Computed values

| Crystal | Space group | Case | Theory | Remark | Formation enthalpy [eV] |
|---|---|---|---|---|---|
| Sr2Pd4Sn3As | #115 | neutral tin vacancy (V_Sn) (5-fold site), vs. pure elements, 30 atoms/cell | PBEsol | doubtful | 2.24 |